Calculated properties

| Compound | Symmetry | Case | Functional | Remark | Result | measured |
|---|---|---|---|---|---|---|
| Mo$_2$Ta$_5$ | - | (001) slab, ≈14-Å-thick layer, film plane {310} in the underlying cubic frame, outermost Ta exchanged for Nb | DFT (LDA) | - | calculated band gap 0.00 eV | - |
| Sc$_4$As$_3$S | No. 65 | Lu on the Sc site (Lu$_{Sc}$) (next to 4 As and 2 S), sublattice concentration 1/16 | DFT-r2SCAN | - | cell parameter a 7.669 Å; unit cell dimension b 10.86 Å; c lattice constant 3.837 Å; ⟨d⟩ from the doped site to its 6 NNs 2.749 Å; lattice volume change on a per-atom basis 0.729 % | - |
| Al$_7$La$_2$Mg | No. 115 | Cd on the Al site (Cd$_{Al}$) (site 1 of 5), sublattice concentration 1/28 | DFT-r2SCAN | - | ΔE$_{sub}$ -0.14 eV | - |
| NiFeTi$_4$ | - | (110) slab, approx. thickness 8 Å, Cu instead of the outermost Fe | WC | - | N(E) within ~0.2 eV of E$_F$ 1.035 states/eV per atom | - |
| Sm-type lithium | - | (0001) surface, slab thickness = 22.3 Å | DFT-r2SCAN | - | surface energy γ 0.55 J/m² | - |
| Bi$_7$SbS$_{12}$ | No. 6 | - | PET-OMAD-S+D3(BJ) (machine-learned potential) | - | formation enthalpy -0.53 eV/atom | - |
| Ti4P3 | I-43d | - | SCAN | - | N(E) within ~0.4 eV of E$_F$ 0.657 states/eV per atom | - |
| Cu3Si | - | (0001) film, about 8 Å thick, with Au for the outermost Cu | rVV10 | doubtful | work function 5.12 eV | - |
| Ni$_5$Pd$_2$Fe$_2$ | No. 12 | - | DFT-HSE06 | - | net magnetization 1.30 Bohr magnetons per atom | - |
| GaPd$_2$Sr | No. 166 | - | r2SCAN-L | - | N(E) within ~0.4 eV of E$_F$ 0.407 states/eV per atom | - |
| RuWO5 | Pmma | - | CHGNet 0.3.0 (machine-learned potential) | without LO-TO splitting | highest phonon wavenumber at q = 0 (without LO–TO splitting) 866 1/cm | - |
| ScInCrF6 | C2 | (100) surface, 11.6 Å film | DFT-HSE06 | - | maximum spin magnetic moment on a single atom 3.281 Bohr magnetons | - |
| Al$_4$Ga$_3$InCa$_2$ | No. 115 | neutral antisite Al on the Ga sublattice (Al$_{Ga}$) (4-fold site), 40-atom cell, μ$_i$ = μ$_i$(pure element) | DFT-HSE06 | doubtful: it includes the strain energy of another functional's geometry | formation enthalpy 0.17 eV | - |
| PdK$_2$S$_2$ | No. 55 | (100) surface, slab thickness = 6.8 Å | DFT-HSE06 | - | surface energy γ 0.20 J/m² | - |
| Cu$_{11}$NiLa | No. 2 | - | r2SCAN+rVV10 | - | N(E) within ~0.4 eV of E$_F$ 0.355 states/eV per atom | - |
| ditantalum silicide (Ta$_2$Si) | No. 62 | - | HSE12s | - | calculated band gap 0.00 eV | Ta2Si (I4/mcm): band gap 0 eV (metallic, no gap) |
| CuRuMo$_2$ | No. 99 | (110) surface, slab thickness = 4.5 Å | DFT-HSE06 | - | calculated band gap 0.00 eV | - |
| scandium aluminate perovskite | - | Ta on the Al site (Ta$_{Al}$), Ta doping level: 12.5% | mBJ | - | total magnetization of the cell 2 Bohr magnetons; maximum spin magnetic moment on a single atom 1.101 Bohr magnetons | - |
| Cu$_4$La$_3$P$_4$O$_2$ | No. 139 | - | DFT-r2SCAN | - | N(E) within ~0.4 eV of E$_F$ 0.268 states/eV per atom | - |
| Nb$_4$TiC$_4$ | No. 87 | (001) surface, slab thickness = 4.4 Å | DFT (LDA) | doubtful: it includes the strain energy of another functional's geometry | surface energy γ 2.31 J/m² | - |
| MoRu2Ni2 | I4mm | - | HISS | - | N(E) within ~0.4 eV of E$_F$ 0.722 states/eV per atom | - |
| Mn4Al4SiGe3 | I4mm | - | optPBE-vdW | - | N(E) within ~0.4 eV of E$_F$ 0.525 states/eV per atom; degree of spin polarisation around E$_F$ -42.79 %; maximum spin magnetic moment on a single atom 1.657 Bohr magnetons | - |
| TiHf$_3$Sr$_4$O$_{12}$ | No. 2 | neutral missing Sr atom (v$_{Sr}$) (8-fold site), supercell of 40 atoms | DFT-PBEsol | doubtful: the moment doesn't fit the electron count, so bands are partly filled on this k-mesh | total magnetization of the cell 0.924 Bohr magnetons; maximum spin magnetic moment on a single atom 0.078 Bohr magnetons | - |
| titanium diselenide (TiSe$_2$) | - | (001) slab, approx. thickness 8 Å, S instead of the outermost Se | DFT-r2SCAN | doubtful: the gap is so narrow that the bands may be crossed or inverted | calculated E$_g$ (direct) 0.109 eV | - |